the aqueous cleavage of the Si-O bond of Si(OSiH3)2(OCH3)-OSiH3 (a cluster model of SiO2) by HF2⁻, 3 further explicit waters, etchant at 1 mol/L, associative path; ωB97M-V/SMD//B3LYP-D4 (remark: this method missed its lab check; the change with temperature is unreliable); Gibbs free energy barrier at 80 °C (largest rise from the reactants or any preceding minimum): 67.1 kJ mol⁻¹; log10 of the Eyring rate constant per bond (s⁻¹) at 80 °C and 1 M etchant: 2.9
rock-salt MgO with 4 Be for Mg in 16 formula units, one quasi-random cell, (111) film at -1% biaxial strain, space group P1, pseudocubic axes a ≤ b ≤ c; PBEsol (remark: the same calculation in r2SCAN+rVV10 missed its lab check; for one orientation of the dopants; r2SCAN+rVV10 missed a lab check of how strain shifts anatase's soft mode); soft-mode frequency along the a axis: 380 cm⁻¹; frequency of the soft mode polarized along b: 465 cm⁻¹; soft-mode wavenumber along c: 434 cm⁻¹; soft-mode fraction of the ionic dielectric tensor component ε_ion,aa: 0.13; relative weight of the soft mode in the phonon part of the permittivity (E ∥ b): 0.08; proportion of the ionic dielectric response along c arising from the soft phonon: 0.10
amorphous InGaZnO4 (cooled at 270 K/ps), Zn atom (bonded to 4 O; 3.19 Å from the defect) (the higher in shift of 2 such) at an O vacancy holding two H (charge +2; as one H on metal and a hydroxyl; the missing O was bonded to 3 Zn; nearest metals Zn at 1.8 Å, Zn at 2.2 Å, Zn at 2.5 Å, Zn at 3.2 Å and In at 3.7 Å); r2SCAN (remark: not checked against measurements; a learned potential made the glass; without the cell's charged background, about 0.2 eV higher per unit of positive charge; with the core hole its sign may differ); initial-state zinc 1s core-electron binding energy minus its mean value in the film without defects: 0.07 eV; initial-state contribution to the Zn 1s binding energy shift, referenced to the same atom with no defect present: 0.29 eV
rutile SnO2 (space group P42/mnm), interstitial O, charge 0, C2 symmetry, local vibrational mode: the only one, mainly a stretch of O-O; HSE06 at r2SCAN's lattice (remark: its lab check passed, but had no case like this); harmonic wavenumber: 1017 cm⁻¹
Si-doped tetragonal ZrO2 (P42/nmc) with 6.25% of the cation sites substituted, epitaxially strained to the (111) plane of the polar phase at -2% biaxial strain, in its own lowest-energy orientation, single Zr30Si2O64 SQS; LDA (remark: not checked against measurements); mean high-frequency relative permittivity: 5.41
K on Ta's site in amorphous Ta36Si14N50, mean over sites; PBEsol on r2SCAN geometries (remark: not checked against measurements; a learned potential made the glass; only 1 site gave a value); substitution energy relative to bulk K and bulk Ta: 3.19 eV
SiClF2 adspecies on the Si termination of C54 TiSi2(111); rev-vdW-DF2; net QTAIM charge on the adsorbate: -0.49 e; change in work function due to adsorption of one adsorbate per 1.36 nm²: 0.67 eV; highest harmonic wavenumber of the adsorbate: 810 cm⁻¹
single gas-phase pair of neutral Cd and In atoms, lowest potential curve found, separated-atom asymptote set to zero; scalar-relativistic ωB97M-V (remark: not checked against measurements); interaction energy ΔE_int at 0.8 Å: 660.6 eV; interaction energy ΔE_int at 0.9 Å: 417.2 eV; interaction energy ΔE_int at 1 Å: 271.3 eV; interaction energy ΔE_int at 1.1 Å: 179.4 eV; interaction energy ΔE_int at 1.2 Å: 117.6 eV; interaction energy ΔE_int at 1.3 Å: 76.46 eV
SiO2/Si(001) (model 3), added F atom (bonded to 1 Si at 1.61 Å; 0.5 Å into the amorphous SiO2 from the interface) at a Si dangling bond (backed by three Si, a model of the Pb1 centre) with added F (charge 0; 0.2 Å into the Si from the interface) in a stack; PBEsol ΔSCF on HSE06 geometries (remark: atoms' shifts narrowly missed their lab check; one small model of the interface); F 1s binding energy relative to the Si valence band maximum, calibrated to one experimental peak: 685.26 eV
CHCHCHCH(a) → CHCHCHC(a) + H(a) on the Mo(110) facet; optB88-vdW//rev-vdW-DF2 (remark: the same calculation in rev-vdW-DF2 missed its lab check); reaction barrier measured from the adsorbed reactant: 0.56 eV
single Ti atom on free-standing ML 1H-WS2 with a pair of nearest-neighbour vacant S columns; HSE06+rVV10 on r2SCAN+rVV10 geometries (remark: not checked against measurements; assumes that the spin changes freely; leaving the opening costs more); permeation barrier across the sheet, referenced to the landing site: 2.95 eV
alpha-Al2O3 (space group R-3c), C on Al's site next to F on O's site, in its lowest form at each charge; HSE06 (remark: not checked against measurements); ΔV_rel (q = +1, EF = EV): 0.1 Å^3; defect relaxation volume in charge state +1 at EF = E_CBM: 8.4 Å^3
normal spinel magnesium aluminium oxide, As substituting for O (As_O); r2SCAN (remark: the spin is unsure); m_loc(As), q = 0, PAW-sphere projection: 0.36 μB
amorphous gallium-zinc oxide (1:1 Ga:Zn), Zn atom (neighbours O at 1.99, 2.05, 2.06 and 2.21 Å; H at 1.72 Å; nearest metal Zn at 2.91 Å; 1.72 Å from the defect) at interstitial H (charge -1; as H on metal; nearest metals Zn at 1.7 Å, Zn at 1.8 Å, Ga at 2.5 Å, Zn at 3.1 Å and Ga at 3.3 Å); r2SCAN (remark: such values missed their lab check; a learned potential made the glass; usually not the lowest form at this charge); zinc-67 quadrupolar coupling C_Q: 23.6 MHz; asymmetry parameter η of the electric field gradient tensor: 0.10
a single Cu adatom on Ru(0001) under 1.5% of biaxial compression; r2SCAN+rVV10 (remark: the program warned about an electronic state); minimum adatom–Ru distance at the TS of the lowest-barrier hop: 2.43 angstrom; transition-state height above the clean surface's topmost atom, for the lowest-barrier hop: 1.99 angstrom; Bader charge at the transition state for the most favourable hop: 0.09 e; absolute value of the Hirshfeld-projected spin moment on the adatom, easiest-hop TS: 0.00 μB
carborundum (space group F-43m), PKA on the C sublattice, one 22.6 eV recoil event along [1 0.08 0.09] in a 184-atom cell at 0 K, 4-fold coordinated by Si, launched 55° from the vector to a bonded neighbour, initial line of flight passing 0.5 Å from the C atom 4.3 Å ahead; r2SCAN molecular dynamics; kinetic energy of the primary knock-on atom at 24.09 fs: 3.15 eV; kinetic energy of the primary knock-on atom at 35.84 fs: 1.18 eV; kinetic energy of the primary knock-on atom at 53.47 fs: 1.29 eV; kinetic energy of the primary knock-on atom at 81.38 fs: 1.24 eV; kinetic energy of the primary knock-on atom at 120.21 fs: 1.23 eV; kinetic energy of the primary knock-on atom at 181.32 fs: 0.46 eV
polar orthorhombic (Pca21) HfO2 with Gd on 12.5% of the cation sites, Ti on 6.25% of the cation sites and compensating vacancies on 3.12% of the O sites, stress-free, one quasi-random Hf26Gd4Ti2O62 cell; PBEsol (remark: the polar phase is strongly distorted); direction-averaged clamped-strain static permittivity: 24.6; static relative permittivity εr along the long axis a at constant strain: 21.3; ε22(0), electronic plus ionic, at fixed strain: 26.0; εc at fixed strain (static, polar axis): 26.5
a-Si3N4 with 4.3 NH2/nm² and 4.3 NH/nm², HfCl4 adsorbed on a full inhibitor layer of 1,2,4-triazole (bound by triazole + NH2* → C2H2N3* + NH3; 3.4 per nm²), A = 1.16 nm² per cell; r2SCAN+rVV10 (remark: one patch of a glass that a learned potential made; the slab has a lower form); shortest Hf–N distance between the molecule and an inhibitor (Hf in the molecule, N in the inhibitor): 2.44 angstrom; height of the precursor Hf atom above the topmost heavy atom of the undisturbed layer: 1.3 angstrom; net Bader charge on the adsorbed molecule: -0.09 e
SiHF3 adspecies on the Si termination of tetragonal WSi2(112); detailed balance with unit sticking on rev-vdW-DF2 (remark: this method missed its lab check on binding energies); desorption rate constant at 200 °C, log10(k/s⁻¹): 13.2; desorption rate constant at 300 °C, log10(k/s⁻¹): 13.4; desorption rate constant at 400 °C, log10(k/s⁻¹): 13.5
MoSi2-type Ti2Pd (space group I4/mmm), r2SCAN structure; r2SCAN + spin-orbit coupling + Boltzmann transport with a constant mean free path (remark: the same calculation in r2SCAN missed its lab check); ordinary Hall coefficient R0 at 295 K in a weak field parallel to a (negative for electron-like carriers): 0.636 ×10⁻¹⁰ m³/C; ordinary weak-field Hall coefficient at 295 K with the field along the c axis (negative for electron-like carriers): -0.294 ×10⁻¹⁰ m³/C; ordinary Hall coefficient R0 in the weak-field limit at 295 K, averaged over directions (negative for electron-like carriers): 0.326 ×10⁻¹⁰ m³/C
gas-phase dissociative electron attachment e⁻ + Al(nPr)Cl → AlCl + nPr⁻; r2SCAN-D4//ωB97X-D3(BJ) (remark: not checked against measurements); thermodynamic threshold (T = 0 K): 1.60 eV
product complex of the gas-phase protolysis Ir(acac)(CO)2 + H2O2 → Ir(OOH)(CO)2 + Hacac, singlet; Hacac: acetylacetone (enol), acac: acetylacetonate; ωB97X-D3(BJ); S − S(separated reactants) at 298 K and 1 bar: -145.8 J/(mol K); total Hirshfeld charge of the reactant 1 fragment: 0.15 e
amorphous Al2O3 film on amorphous InGaZnO4, Ga atom (bonded to 4 O at 1.77 to 1.93 Å; 5.9 Å from the defect's centre; 2.2 Å into the amorphous InGaZnO4 from the interface) at C on O's site with added H (charge +3; 0.3 Å into the amorphous InGaZnO4 from the interface) in a stack; HSE06 ΔSCF (remark: atoms' shifts narrowly missed their lab check; one small model of the interface; includes a wider rearrangement of the stack; atoms move off their sites; a lower structure may be missing); Ga 2p CLS vs. the same atom with the defect absent: 0.36 eV
O-vacancy defect in a-In-Ga-Zn-O of metal composition In:Ga:Zn = 2:1:2 (atomic), simulation cell of 161 atoms, sample ID 4; HSE06 (relaxed in HSE06) + transition-state theory with r2SCAN prefactors (remark: a learned potential made the glass; not checked against measurements; corrected for the glass's own relaxation); log10 of the defect diffusivity in cm²/s, charge +2, 100 °C: -21.0; log10 of the defect diffusivity in cm²/s, charge +2, 200 °C: -16.9; log10 of the defect diffusivity in cm²/s, charge +2, 300 °C: -14.2; log10 of the defect diffusivity in cm²/s, charge +2, 400 °C: -12.2
H* on Rh(100), 1.7 H/nm², most stable site; RPBE on rescaled rev-vdW-DF2 geometries (remark: the same calculation in rev-vdW-DF2 missed its lab check on pure metals); dissociative adsorption energy of gaseous H2 per H atom (negative for exothermic adsorption): -0.37 eV
methylated amorphous SiO2 (a model of SiOCH), with 2.8 Si-CH3 and 1.4 OH per nm², reaction O-H* + Ru(EtCp)2 → O-Ru(EtCp)* + EtCpH (Ru(EtCp)2 = bis(ethylcyclopentadienyl)ruthenium) at a full inhibitor layer of pivalic acid (bound by tBuCOOH + OH* → C5H9O2* + H2O; 0.7 per nm²), 1.45 nm² cell, gas at 10 Pa; transition-state theory on ωB97M-V//r2SCAN+rVV10 (remark: not checked against measurements; one patch of a glass that a learned potential made; the slab may have a lower form; with estimated vibrations); kB T² d ln k/dT for the reaction from the adsorbed state at 250 °C: 2.73 eV; base-10 logarithm of the unimolecular rate constant from the adsorbed state in s⁻¹ at 250 °C: -13.1; base-10 logarithm of the reverse rate coefficient in s⁻¹ at 250 °C: 6.7; EA (Arrhenius) for volatile product desorption at 250 °C: 1.13 eV; log10[k_des(product) (s⁻¹)] at 250 °C: 8.3; base-10 logarithm of the reactive sticking coefficient, 250 °C: -24.2
the gas-phase reaction SiMe2(NMe2)2 → SiMe(NMe2)2 + Me; CCSD(T)//PBE0-D3(BJ); BDE at 298 K: 381.8 kJ mol⁻¹
the gas-phase dissociation MoCp(CO)2(NO) → MoCp(CO)(NO) + CO; r2SCAN-D4//ωB97X-D3(BJ) (remark: not checked against measurements); bond dissociation energy at 0 K: 2.43 eV
an isolated pair of neutral V and Pt atoms, lowest electronic state found, relative to the separate atoms; scalar-relativistic PBE0 (remark: not checked against measurements; lacks spin-orbit coupling, which matters here); interaction energy ΔE_int at 1 Å: 142.6 eV; interaction energy ΔE_int at 1.1 Å: 86.21 eV; interaction energy ΔE_int at 1.2 Å: 51.55 eV; interaction energy ΔE_int at 1.3 Å: 29.86 eV; interaction energy ΔE_int at 1.4 Å: 16.49 eV; interaction energy ΔE_int at 1.5 Å: 8.293 eV
non-crystalline In–Ga–Zn oxide with [In]:[Ga]:[Zn] = 5:1:6, Zn atom (bonded to 4 O; 3.37 Å from the defect) at interstitial H (charge -1; as a hydroxyl; nearest metals Zn at 2.4 Å, In at 2.6 Å, In at 2.8 Å, In at 2.9 Å and In at 3.1 Å); LAK on r2SCAN geometries (remark: such values missed their lab check; a learned potential made the glass; metals trap two of the electrons, and in HSE06 such forms are almost never as stable as charge +1; includes a lasting rearrangement of the glass); zinc-67 quadrupolar coupling C_Q: 22.4 MHz
reaction Me-amd* → CH3CNCH3* + CH3N* on RuAl(100), Me-amd: N,N'-dimethylacetamidinate; non-spin-polarized r2SCAN+rVV10//rev-vdW-DF2 in VASP (remark: the same calculation in rev-vdW-DF2 missed its lab check; these minima needn't be the lowest); intrinsic forward barrier from the minimum immediately before the transition state: 0.182 eV; reverse barrier from the local minimum just after the transition state: 0.532 eV
gaseous [InI3]2, name: indium triiodide dimer; r2SCAN-D4//ωB97X-D3(BJ) (remark: not checked against measurements; probably a little low, as the bonds to iodine come out too short); EA_vert: 1.78 eV; first VDE of the corresponding monoanion: 3.62 eV